Simulation summary

Within r²SCAN, hexagonal YRu3B2 in P6/mmm is found to have an a-axis plasma energy of 3.9 eV and an ωp (E ∥ c) of 5.5 eV.